yttrium palladium arsenide (YPdAs2) in C2/m, No. 12 by HSE03 -> mean density of states in a window of roughly ±0.4 eV centred on E_F 0.499 states/eV per atom
CuAu-I-type PdMn, vanadium substituting for Pd, 1-in-16 replacement by r2SCAN -> mean density of states in a window of roughly ±0.4 eV centred on E_F 0.415 states/eV per atom, spin polarisation near the Fermi level 8.23 %, total spin magnetic moment of the cell 4.237 μB, largest single-site spin moment (m_max) 4.257 μB
intermetallic CaAgPb2 in P4/nmm, No. 129 by r2SCAN -> mean density of states in a window of roughly ±0.4 eV centred on E_F 0.447 states/eV per atom
zirconium tantalum aluminum carbide (ZrTaAlC) in P6_3mc, No. 186, O substituting for C, with 25% oxygen by PBEsol -> mean density of states in a window of roughly ±0.4 eV centred on E_F 0.328 states/eV per atom
intermetallic Ti6Ta2Mo in P-3, No. 147, neutral Ti antisite on the Ta site, calculated in a cell of 27 atoms by PBEsol -> mean density of states in a window of roughly ±0.4 eV centred on E_F 1.177 states/eV per atom
intermetallic Ti3Ag4 in I4/mmm, No. 139 by OFR2 -> mean density of states in a window of roughly ±0.4 eV centred on E_F 0.613 states/eV per atom, spin polarisation near the Fermi level 8.19 %, largest single-site spin moment (m_max) 0.604 μB
palladium boride (Pd6B) in C2/c, No. 15, neutral H interstitial defect, calculated in a cell of 42 atoms by N12 -> mean density of states in a window of roughly ±0.4 eV centred on E_F 0.896 states/eV per atom
intermetallic Zr2Fe2Cu in C2/c, No. 15 by PBEsol -> mean density of states in a window of roughly ±0.4 eV centred on E_F 1.122 states/eV per atom
SrYGa4 in I-4m2 by HSE06 -> mean density of states in a window of roughly ±0.4 eV centred on E_F 0.448 states/eV per atom
calcium gold antimonide (Ca4Au3Sb) in I4/mmm, No. 139, neutral Sb antisite on the Au site (8-fold site), calculated in a cell of 32 atoms by HSE06 -> mean density of states in a window of roughly ±0.4 eV centred on E_F 0.313 states/eV per atom
intermetallic CoPd12In3 in P4/mmm, No. 123 by PBEsol -> mean density of states in a window of roughly ±0.4 eV centred on E_F 0.912 states/eV per atom, spin polarisation near the Fermi level -18.99 %, largest single-site spin moment (m_max) 2.049 μB
intermetallic Nb3Mo2 in I4/mmm, No. 139, neutral Nb vacancy defect (14-fold site), calculated in a cell of 25 atoms by PBEsol -> mean density of states in a window of roughly ±0.4 eV centred on E_F 0.876 states/eV per atom
intermetallic In12GaSn3 in P4/mmm, No. 123, neutral In vacancy defect (site 1 of 5), calculated in a cell of 32 atoms by PBEsol -> mean density of states in a window of roughly ±0.4 eV centred on E_F 0.510 states/eV per atom
AlB2-type ScB2 in P6/mmm, Sr substituting for Sc, 1 in 8 by PBEsol -> mean density of states in a window of roughly ±0.4 eV centred on E_F 0.314 states/eV per atom
intermetallic Ag3Cu4 in R3, No. 146 by PBEsol -> mean density of states in a window of roughly ±0.4 eV centred on E_F 0.285 states/eV per atom
intermetallic CoSn2 in I4/mcm, No. 140, Na substituting for Co, 1-in-8 replacement by HSE06 -> mean density of states in a window of roughly ±0.4 eV centred on E_F 0.382 states/eV per atom
A15 SnV3, Pd substituting for Sn, 1-in-8 replacement by r2SCAN -> mean density of states in a window of roughly ±0.4 eV centred on E_F 1.204 states/eV per atom
intermetallic RuPt2Ni2Al5 in P4mm, No. 99, neutral Pt vacancy defect (next to 8 Al, 1 Ni, 4 Pt and 1 Ru), calculated in a cell of 40 atoms by HSE12s -> mean density of states in a window of roughly ±0.4 eV centred on E_F 0.291 states/eV per atom
MgZnGaAl2 in I4mm, Hg substituting for Al, 1 in 10 by AM05 -> mean density of states in a window of roughly ±0.4 eV centred on E_F 0.244 states/eV per atom
khatyrkite (CuAl2), neutral Al vacancy defect, calculated in a cell of 24 atoms by AM05 -> mean density of states in a window of roughly ±0.4 eV centred on E_F 0.365 states/eV per atom
Ba2GeTe5 in Cm, neutral Te interstitial, 32-atom cell by HSE06 -> mean density of states in a window of roughly ±0.4 eV centred on E_F 0.107 states/eV per atom
HfTiV2Se8, neutral Hf-on-V antisite in a sheet, 36-atom cell by BEEF-vdW -> mean density of states in a window of roughly ±0.4 eV centred on E_F 0.442 states/eV per atom
Cu3BiS4 in P-43m by HSE06 -> mean density of states in a window of roughly ±0.4 eV centred on E_F 0.329 states/eV per atom
moncheite (PtTe2), Sn substituting for Te, with 8.33% tin by LDA -> mean density of states in a window of roughly ±0.4 eV centred on E_F 0.382 states/eV per atom